Calculated properties

compound; case; theory; magnitude of ν_imag [1/cm]; net Hirshfeld charge on the first reactant moiety [e]
the transition state of the gas-phase protolysis Pt(MeCp)(CH3)3 + CH3C(O)OH → Pt(CH3C(O)O)(MeCp)(CH3)2 + CH4; singlet path; ωB97X-D3(BJ); 1356; 0.12